Computed values

Ba2Zn4In3Sn (space group P-4m2), Au substituting for Zn (site 2 of 3), 1 in 16; r2SCAN meta-GGA; substitutional energy -0.6 eV